Calculations on tetragonal ZrO2 in P42/nmc with non-compensating O vacancies at 1.56% of the O sites (clamped to the polar phase's (001) plane at -2% biaxial strain, in its own lowest orientation, Zr32O63 cell) with HSE06 on r2SCAN+rVV10 geometries (remark: not checked against measurements) yield a calculated band-gap energy (counting any defect levels) of 2.24 eV.